Calculated properties

According to MS2, K2PtH4 in No. 139 has a calculated band gap of 2.77 eV.

At the DFT-PBEsol level, Al5P4As in I-4m2 (at 4 GPa) shows a volume of 20.0 Å³ per atom.

According to HSE06+D3(BJ), In2Bi2S5 in No. 164 (fixed In2Bi2Se5 cell) has a calculated band gap of 0.00 eV.

According to DFT-r2SCAN, CsAcO2 in No. 194 has a density of 7.129 g/cm³, a mean distance to the nearest neighbour of 2.715 Å, a lattice constant a of 3.900 Å, a lattice constant c of 13.87 Å and a mean distance from the O site to its 3 nearest neighbours of 2.559 Å.

According to DFT-PBEsol, FeTaF6 in Fm-3m has a lowest optical phonon at the zone centre (negative if imaginary) of 39.48 cm⁻¹.

According to AM05, SrMoF6 in No. 149 (-0.8% equibiaxial strain in (11-20)) has a calculated band gap of 0.00 eV.

According to N12, K4Cu4SeS3 in Imm2 (+2.4% biaxial strain in the (010) plane, other dimensions held) has an energy relative to the unstrained cell of 9.870 meV/atom and a mean in-plane stress, positive in tension of 3.106 GPa.

At the DFT-HSE06 level, L21 MnCo2Sn (+1.5% equibiaxial strain in (001)) (remark: doubtful; without LO-TO splitting) shows a top optical phonon of 220 cm⁻¹.

According to DFT-r2SCAN, Li2AgSbS4 in I-42m has a volume of 22.4 Å³ per atom.

At the SevenNet-0 (machine-learned potential) level, YCuInGa4 in No. 123 shows a volume of 19.3 Å³ per atom.

According to optPBE-vdW, Ta2V2C3 in No. 160 (fixed Ta2Nb2C3 cell) has a density of states within about 0.2 eV of the Fermi level of 0.607 states/eV per atom.

At the SevenNet-l3i5 (machine-learned potential) level, BeZnHgTe3 in No. 9 shows a bulk modulus of 43 GPa.

Experimentally, GaAs (F-43m) has a formation enthalpy of -71 kJ/mol (298 K). According to DFT-r2SCAN, SC16 gallium arsenide has an energy of formation of -0.29 eV per atom.

At the DFT-r2SCAN level, CuInSnSe4 in No. 82 shows a lowest optical phonon at the zone centre (negative if imaginary) of 62.27 cm⁻¹ and a lattice thermal conductivity along the c axis at 300 K of 5.449 W/(m K).

According to AM05, TiNiCuIn in No. 216 has a volume of 14.1 Å³ per atom.

At the SevenNet-0 (machine-learned potential) level, Mo3Co2Ni in No. 187 shows an energy of formation of 0.06 eV per atom.